r2SCAN+D4 predicts that Ir3Se2I5 (P-1) has an average volume per atom of 28.9 Å^3/atom.